First-principles data

According to PBEsol, FeTi2S4 (C2/m) (remark: doubtful: it includes the strain energy of another functional's geometry) has an energy of formation of -1.3 eV/atom.